Simulation summary

| Compound | Symmetry | Theory | Mean distance from the Ti site to its 2 nearest neighbours [Å] |
|---|---|---|---|
| W3TiS4Te4 | Pm | r²SCAN+D3(BJ) | 2.337 |